First-principles data

Within PET-OMAD-S (machine-learned potential), a sheet of SnGeSb4Te4Se4 is found to have a formation enthalpy of -0.18 eV/atom.